DFT results

cubic perovskite AlLaO3
functional: PBEsol+D3(BJ)
formation energy from the elements: -3.5 eV/atom
lab value: AlLaO3 (perovskite, R-3c): formation enthalpy = -1801.6 kJ/mol (298 K)

Ag2Ga2SeSTe2 in P3m1, 1 + 1 superlattice
functional: PET-OMat-S (machine-learned potential)
formation energy from the elements: -0.1 eV/atom

Ti4AlInN2 in P-6m2, 1 + 1 superlattice
functional: PET-MAD-S 1.6 (machine-learned potential)
formation energy from the elements: -1.3 eV/atom

HfTiPd2Cd2Zn2 in Pmm2, 1 + 1 superlattice
functional: PET-MAD-S 1.6 (machine-learned potential)
remark: doubtful
formation energy from the elements: -0.2 eV/atom

CsSnICl2 in P4/mmm
functional: revPBE
remark: doubtful: it includes the strain energy of another functional's geometry
formation energy from the elements: -1.2 eV/atom

NbMoSe2S2 in P-6m2, 4/4 SL
functional: DFT (LDA)
remark: doubtful: it includes the strain energy of another functional's geometry
formation energy from the elements: -1.0 eV/atom

TaMoS4 in Cm
functional: DFT-r2SCAN
remark: doubtful: it includes the strain energy of another functional's geometry
formation energy from the elements: -1.1 eV/atom

NbSiCSn in Pmn2_1
functional: MACE-MPA-0 (machine-learned potential)
remark: doubtful: it relaxed to a cell whose proportions differ from the given one's by over 8%
formation energy from the elements: 0.1 eV/atom

LaPd2Ga2 in P4/nmm
functional: optB88-vdW
formation energy from the elements: -0.8 eV/atom

Sn2S3Te in C2
functional: DFT-r2SCAN
formation energy from the elements: -0.3 eV/atom

TaSiC2 in I-42d
functional: PET-OMAD-S (machine-learned potential)
formation energy from the elements: 0.1 eV/atom

Pb2FeSe2Te in P3m1
functional: PET-OMat-S (machine-learned potential)
formation energy from the elements: -0.2 eV/atom

HfZrTi2N2 in P2_1, 2/2 SL
functional: DFT-PBEsol
remark: doubtful: it includes the strain energy of another functional's geometry
formation energy from the elements: -1.4 eV/atom

BaNi2As2 in C2/m
functional: PET-OMat-S (machine-learned potential)
formation energy from the elements: -0.6 eV/atom

FeZnSb2 in P-3m1
functional: PET-OMat-S (machine-learned potential)
formation energy from the elements: 0.0 eV/atom

KLaTiRuO6 in P4/mmm, 2 + 2 superlattice
functional: MACE-MPA-0 (machine-learned potential)
formation energy from the elements: -2.5 eV/atom

NiIr in P4/mmm, 1/1 SL
functional: PET-OMat-S (machine-learned potential)
formation energy from the elements: 0.0 eV/atom

HfZrSiGeO8 in P2, 2/2 SL
functional: SevenNet-l3i5 (machine-learned potential)
formation energy from the elements: -2.8 eV/atom

CoNiTe4 in P-3m1, 2/2 SL
functional: DFT-r2SCAN
remark: doubtful: it includes the strain energy of another functional's geometry
formation energy from the elements: -0.2 eV/atom

Cd4S2TeSe in P-4m2, 1/1 SL
functional: PBE+D3(BJ)
remark: doubtful: it includes the strain energy of another functional's geometry
formation energy from the elements: -0.5 eV/atom

ZrSnSe2S2 in P2/m, 2/2 SL
functional: PBE+D3(BJ)
formation energy from the elements: -0.9 eV/atom

NaAgCl2 in Pmmn, 2/2 SL
functional: DFT-r2SCAN
remark: doubtful: it includes the strain energy of another functional's geometry
formation energy from the elements: -1.4 eV/atom

HfZnCd in Pma2, 2/2 SL
functional: DFT-PBEsol
formation energy from the elements: 0.0 eV/atom

NiCuIn in P3m1
functional: RPBE
remark: doubtful: it includes the strain energy of another functional's geometry
formation energy from the elements: 0.3 eV/atom